Calculated properties

Q: What does r2SCAN+rVV10 give for m-ZrO2 (space group P21/c) with substitutional Al at 6.25% of cation sites and F at 3.12% of anion sites (stress-free, one quasi-random Zr30Al2O62F2 cell)?
A: The β is 98.9 degrees and the V per cation is 34.85 Å3.

Q: What does rev-vdW-DF2//r2SCAN+rVV10 give for the reaction NH3(g) → NH2* + H* (dissociative adsorption; NH2 goes to the Si atom and H to the C atom) at an atom of a step's edge and a top atom bonded to it (bare C and bare Si) on otherwise H-covered 4H-SiC(0001) with bilayer steps (2.62 nm² cell) (remark: not checked against measurements)?
A: The E_ads of the unreacted molecule (negative = bound) is -1.68 eV and the reaction energy relative to the separated reactants is -3.33 eV.